monoclinic O7PbSrTa2 (C2) by HSE → ΔH_mix relative to Sr2Ta2O7 (C2/m) and Pb2Ta2O7 (C2/m) -2.509 meV atom⁻¹